monoclinic HfO2 (P21/c), C on O's site next to La on Hf's site, charge -2, spin 1/2, on the O site with 4 Hf at a mean 2.20 Å, about C1 symmetry, nucleus: Hf with 6 O at 2.09 to 2.26 Å and 1 C at 2.20 Å, 2.2 Å from the atom with the most spin
functional: DD-PBE0 on HSE06 geometries
∫(ρ↑ − ρ↓) dV over the atom's Voronoi cell: 0.013 electrons